LiSc5S8 (space group F-43m) by r²SCAN → energy separation between the two highest valence bands 0.00 eV
cubic strontium gold antimonide Sr$_{2}$AuSb (space group Fm-3m, no. 225) by r2SCAN+rVV10 → electron effective mass 0.18 m_e